monoclinic Ti5Pt3Ni2Ge5 (space group C2), In on the Ge site (site 1 of 3), on 1 of 10 sublattice sites; PBEsol; substitution energy E_sub 1.5 eV